r2SCAN+D3(BJ) predicts that SnClF₃ (Cmcm, orthorhombic) (P = 3 GPa) (remark: doubtful) has a hole effective mass (harmonic mean over directions) of 3.181 m_0.

DFT (PBEsol) predicts that Mg₄Zn₂S₃Te₃ (P3m1, trigonal) has a crystallographic density Dx of 3.753 g cm⁻³, an average distance from each atom to its closest neighbor of 2.469 Å, a unit-cell edge length a of 4.194 Å, a c of 20.54 Å and an average nearest-neighbor distance at the 4-coordinate Mg site of 2.593 Å.

rev-vdW-DF2 predicts that ordered SrTe₀.₅Se₀.₅S (Pm, monoclinic) has an average nearest-neighbor distance at the 9-coordinate Sr site of 3.248 Å.

DFT (PBEsol) gives CaAuZn (Pnma, orthorhombic) a DOS within ~0.4 eV of EF of 0.524 states/eV per atom.

DFT-LDA gives InB₆Sb₇ (R3, rhombohedral) an average electron effective mass of 0.32 m_0.

PET-OMat-S (machine-learned potential) predicts that HfSe2 (Pa-3) (remark: doubtful: it includes the strain energy of another functional's geometry) has a formation energy per atom of -1.03 eV atom⁻¹.

DFT (r2SCAN) gives Cs₄CdIn₂Cl₁₂ (R3̄m, rhombohedral) a formation energy per atom of -1.81 eV atom⁻¹.

DFT (PBEsol) predicts that Hg₃HfSe₂Br₆ (P2₁/c, monoclinic) has an average electron effective mass of 0.40 m_0.